Simulation summary

The Sn–Sn complex (Sn_Hf–Sn_Hf) in monoclinic HfO2 (charge -1, spin 1/2, about C1 symmetry, nucleus: O with 3 Hf at 2.14 to 2.19 Å and 1 Sn at 2.30 Å, 2.3 Å from the atom with the most spin) was studied in r2SCAN on HSE06 geometries (remark: this charge is never the stable one), where its quadrupole coupling eQVzz/h of ¹⁷O equals -0.98 MHz and its net spin on the atom (in its Voronoi cell) equals 0.098 electrons.
Within HSE06, substitutional Cr on the Al site in corundum (Al2O3) (charge +2, spin 1/2, about C1 symmetry, nucleus: O with 1 Cr at 1.68 Å and 3 Al at 1.99 to 2.23 Å, 1.68 Å from the atom with the most spin) (remark: the sign means little, as η is near 1) is found to have a quadrupole coupling eQVzz/h of ¹⁷O of 1.67 MHz and a field-gradient asymmetry η of 0.90.
Cl on O's site next to Sr on Zr's site in monoclinic ZrO2 in P21/c (charge -2, spin 1/2, on the O site with 3 Zr at a mean 2.09 Å, about C1 symmetry, nucleus: O with 4 Zr at 2.13 to 2.23 Å, 2.15 Å from the atom with the most spin) was studied in r2SCAN on HSE06 geometries, where its quadrupole coupling eQVzz/h of ¹⁷O equals -1.05 MHz and its net spin on the atom (in its Voronoi cell) equals 0.038 electrons.
The N–N complex (N_O–N_O) in C-type Y2O3 (charge +1, spin 1/2, about C2 symmetry, nucleus: O with 4 Y at 2.23 to 2.34 Å, 4.63 Å from the atom with the most spin, mean of 4 alike) was studied in r2SCAN on HSE06 geometries, where its quadrupole coupling eQVzz/h of ¹⁷O equals -0.92 MHz and its net spin on the atom (in its Voronoi cell) equals 0.005 electrons.
Within r2SCAN on HSE06 geometries, the Be–In complex (Be_Ga–In_Ga) in β-Ga2O3 (charge 0, spin 1/2, on the Ga site with 4 O at a mean 1.84 Å and the Ga site with 6 O at a mean 2.00 Å, about C1 symmetry, nucleus: O with 1 Be at 1.61 Å and 2 Ga at 1.83 to 1.94 Å, 2.55 Å from the atom with the most spin) is found to have a quadrupole coupling eQVzz/h of ¹⁷O of 4.43 MHz and a net spin on the atom (in its Voronoi cell) of 0.091 electrons.
The Zn–Zn complex (Zn_In–Zn_In) in cubic In2O3 (charge -1, spin 1/2, on the In site with 6 O at a mean 2.18 Å and the In site with 6 O at a mean 2.19 Å, about C1 symmetry, nucleus: O with 1 Zn at 2.07 Å and 2 In at 2.25 Å, with the most spin) was studied in r2SCAN on HSE06 geometries (remark: this charge is never the stable one), where its quadrupole coupling eQVzz/h of ¹⁷O equals -10.7 MHz and its net spin on the atom (in its Voronoi cell) equals 0.616 electrons.
The P–Y complex (P_Si–Y_Zr) in zircon-type ZrSiO4 (charge +1, spin 1/2, about Cs symmetry, nucleus: O with 1 Si at 1.69 Å, 1 Zr at 2.28 Å and 1 Y at 2.50 Å, with the most spin) was studied in r2SCAN on HSE06 geometries, where its quadrupole coupling eQVzz/h of ¹⁷O equals -6.87 MHz and its net spin on the atom (in its Voronoi cell) equals 0.471 electrons.
Within HSE06, the Al–W complex (Al_Zr–W_Hf) in HfZrO4 in Pc (polar orthorhombic phase, Hf and Zr in alternate (001) planes, charge -2, spin 3/2, about C1 symmetry, nucleus: O with 1 Hf at 2.10 Å, 1 W at 2.10 Å and 1 Zr at 2.11 Å, 2.1 Å from the atom with the most spin) (remark: the sign means little, as η is near 1) is found to have a quadrupole coupling eQVzz/h of ¹⁷O of -2.21 MHz and a field-gradient asymmetry η of 0.90.